- one HF molecule on free-standing monolayer h-BN with a triangular nine-atom hole (six B and three N) whose 9 rim atoms each carry one H, activated complex for permeation: r2SCAN+rVV10 (remark: a lower path may be missing) center-of-mass height h_COM measured from the sheet midplane 0.18 Å, lateral offset d∥ of the centre of mass relative to the defect centre 0.45 Å, acute angle between the line from the molecule's F to its H and the sheet's normal 81 degrees, QTAIM charge of the molecule -0.02 e, shortest interatomic distance between the molecule's fluorine and the sheet's hydrogen 2.29 Å, shortest distance from the molecule's H to the sheet's H 2.17 Å
- one H2 molecule on free-standing pristine monolayer InSe, activated complex for permeation: r2SCAN+rVV10 center-of-mass height h_COM measured from the sheet midplane 2.17 Å, acute angle between the molecule's axis and the sheet's normal 1 degrees, QTAIM charge of the molecule -0.08 e, shortest interatomic distance between the molecule's hydrogen and the sheet's indium 2.43 Å, H-H bond length in the molecule 0.740 Å, hole enlargement (displacement away from the guest in the sheet plane, averaged over the nearest atoms) 0.14 Å
- free-standing porous graphene (one hexagon of six atoms removed, all 6 edge atoms singly H-terminated) with one H2 molecule on it, physically adsorbed: r2SCAN+rVV10 center-of-mass height h_COM measured from the sheet midplane 2.14 Å, lateral offset d∥ of the centre of mass relative to the defect centre 0.03 Å, acute angle between the molecule's axis and the sheet's normal 87 degrees, QTAIM charge of the molecule 0.00 e, shortest distance from the molecule's H to the sheet's H 2.59 Å, H-H bond length in the molecule 0.744 Å